Calculated properties

At the DFT (r2SCAN) level, chalcopyrite CdSiP$_2$ shows a square of the largest thickness-shear coupling factor k of 0.5 %, a maximum clamped-film piezoelectric constant e$_{31}$,f of 0.19 C/m² and a highest piezoelectric harvester figure of merit of 0.3 GPa.

At the r2SCAN+U level, NiFeO$_3$ (space group R3) (300 K) shows a lattice contribution to the thermal conductivity parallel to a of 12 W m-1 K-1, a κ$_L$,b of 12 W m-1 K-1 and a κ$_{lat}$ (c axis) of 11 W m-1 K-1.

According to HSE06 with spin–orbit coupling, conduction electrons in Pd(AsF$_6$)$_2$ (space group P$\bar{1}$) (remark: The electrons are so heavy that they may hop rather than move in bands, which the calculation assumes) has a S (900 K, doping 1e+18 cm⁻³) of -797 μV K⁻¹, a S (900 K, doping 1e+19 cm⁻³) of -599 μV K⁻¹, a S (900 K, doping 1e+20 cm⁻³) of -400 μV K⁻¹ and a S (900 K, doping 1e+21 cm⁻³) of -195 μV K⁻¹.

According to DFT (r2SCAN), Sr$_2$CuCrO$_3$S (space group P4/nmm) has a √⟨u_c²⟩ of O at 298 K of 0.088 Å, a square root of the mean-square displacement (MSD) of O along an axis normal to c at 298 K of 0.083 Å, a √⟨u_c²⟩ of S at 298 K of 0.093 Å and a square root of the mean-square displacement (MSD) of S along an axis normal to c at 298 K of 0.085 Å.